hydroxylated bixbyite Y2O3(111), with 3.1 bridging OH per nm², band of the bend of OH bonded to three Y (the higher in wavenumber of 2 such; 2 modes per cell) at the reacting site before the step O-H* + MoO2Cl2 → O-MoO2Cl* + HCl, 1.9 nm² cell; r²SCAN+rVV10 (remark: such values missed their lab check in r2SCAN+rVV10); harmonic wavenumber of the band's lowest mode 555 cm-1; harmonic wavenumber of the band's highest mode 580 cm-1
Si0.5Ge0.5(100) surface with OH on the dimer Si and H on the dimer Ge, in a zigzag pattern along each row, band of the Si-O stretch of OH bonded to Si (mixed with the bend of OH bonded to Si; motion of the slab's own bonds; the higher in wavenumber of 2 such; 3 modes per cell) at the reacting site before the step O-H* + HfCl4 → O-HfCl3* + HCl, computational cell 1.2 nm² in area; r²SCAN+rVV10 (remark: one random arrangement of the alloy); harmonic wavenumber of the band's lowest mode 880 cm-1; harmonic wavenumber of the band's highest mode 884 cm-1